Computed values

| Crystal | Case | Theory | Sphere-integrated magnetic moment on the H after 2.25 fs [Bohr magnetons] | Sphere-integrated magnetic moment on the H after 5.28 fs [Bohr magnetons] | Sphere-integrated magnetic moment on the H after 9.82 fs [Bohr magnetons] | Sphere-integrated magnetic moment on the H after 16.24 fs [Bohr magnetons] | Sphere-integrated magnetic moment on the H after 24.46 fs [Bohr magnetons] |
|---|---|---|---|---|---|---|---|
| H/Si₀.₅Ge₀.₅(100)-(2×1) (1 H per dimer atom) + HF (3.3 nm⁻²) | recoil ejection of H from the surface, kick along the outward normal to the H atom, which has 1 H-Ge bond to the surface and lies 1.79 Å below the highest atom, 1.22 nm² cell at 0 K, one trajectory after a recoil of 3.356 eV | r2SCAN molecular dynamics | 0.00 | 0.00 | 0.33 | 0.36 | 0.38 |